Compound	System	Theory	Remark	Result
(2×1)-reconstructed Si(100) surface with each dimer atom capped by one F	C atom (in C5H2F6O2; bonded to O and 2 C, and to Si of the surface) of reacted hexafluoroacetylacetone (enol) (inserted into a surface Si-Si bond), areal coverage of 0.85 per square nanometer	r²SCAN+rVV10	other products may be lower	C–O bond length 1.43 Å; shortest C–C bond 1.50 Å; longest C–C bond 1.54 Å; d(C–Si_surf) 1.96 Å; Δz above the uppermost heavy atom of the adsorbate-free surface 0.2 Å
In replacing Hf near the interface of an amorphous HfO<sub>2</sub> layer on amorphous InGa<sub>3</sub>Zn<sub>2</sub>O<sub>8</sub>	z = 0.4 Å into a-HfO<sub>2</sub> (z = 0 at interface 1), bonding neighbors: 6 O	HSE06	one site in one model; involves a charge at which the stack's own anions bond to each other; not converged with the cell's size; this method missed its lab check; includes rebonding	mass-weighted atomic displacement on charge capture or emission, ΔQ (+1/-1) 31.9 amu^½ Å
Tl substituting for Au at the Σ7 (321)[-111] symmetric tilt grain boundary in fcc Au	one Tl atom per 0.32 nm² of boundary, pulled along its normal at 0 K with the lateral lattice held, 44-site bicrystal 5.1 Å across at its narrowest with boundaries 12 Å apart, strain counted from the clean bicrystal's length	r2SCAN	not fully relaxed	maximum void radius (center to nearest nucleus) at 21% strain 3.3 Å; largest in-plane relative displacement of adjacent atoms at 21% strain 4.4 Å
diamond-cubic Ge	defect pair of a substitutional boron dopant and a substitutional sulfur dopant, at the measured lattice, charge 0, spin 1/2, about Cs symmetry, nucleus: S with 1 B at 2.01 Å and 2 Ge at 2.46 Å, part of the defect, 2.96 Å from the atom with the most spin	PBEsol on HSE06 geometries	the isotropic part lacks core polarization	³³S Fermi contact hyperfine coupling 161 MHz; b(³³S) [A∥ = a + 2b] 5.89 MHz
SiH<sub>2</sub>Cl(ads) on Si-terminated t-WSi<sub>2</sub>(112) (O precoverage = 12.9 nm⁻²)	1.24 nm² surface supercell	optB88-vdW//rev-vdW-DF2	the same calculation in rev-vdW-DF2 missed its lab check on clean surfaces; the surface itself rearranges; may include a further rebuilding of the surface	formation energy (gas-phase references: SiH<sub>4</sub>, HCl, H<sub>2</sub>) -1.16 eV; adsorption energy penalty vs. the clean surface (positive = weaker binding) 0.60 eV
bare tetragonal SrTiO3(001), SrO-ended	ordered monolayer of C6H6O (R-OH → RO* + H*, R = phenyl, H* on a surface anion), coverage 3.3 molecules nm⁻², 1 per surface cell	optB88-vdW on rev-vdW-DF2 geometries	not checked against measurements	ΔE<sub>rxn</sub> per molecule (vs uncoated surface + gas, negative if favourable) -2.05 eV
amorphous indium zinc oxide with an atomic In:Zn ratio of 1:2	O atom (bonded to 2 In and 1 Zn; to 3 In and 1 Zn without the defect; 3.18 Å from the defect) at interstitial H (charge -1; as a hydroxyl; nearest metals Zn at 2.4 Å, Zn at 2.5 Å, In at 2.9 Å, Zn at 3.0 Å and In at 3.1 Å)	r2SCAN	such values missed their lab check; a learned potential made the glass; it may ionize in a larger cell; metals trap two of the electrons, and in HSE06 such forms are almost never as stable as charge +1; includes a lasting rearrangement of the glass	C_Q(¹⁷O) 2.60 MHz; EFG tensor asymmetry 0.55
reaction Ni(CH2CHCH2)(Cp)* → Ni(CH2CHCH2)* + (Cp)* on Si-terminated NiSi2(111) precovered with 5.2 CH3 per nm²	1.15 nm² surface supercell	harmonic transition-state theory on RPBE//rev-vdW-DF2	DFT didn't follow the whole path; may be too fast, as any rise to the separated fragments isn't counted; the reactant is unbound in this method, so this means little	log₁₀ of the forward rate constant k<sub>f</sub> (s⁻¹) at 200 °C 9.0; log₁₀ of the forward rate constant k<sub>f</sub> (s⁻¹) at 300 °C 9.9; log₁₀ of the forward rate constant k<sub>f</sub> (s⁻¹) at 400 °C 10.5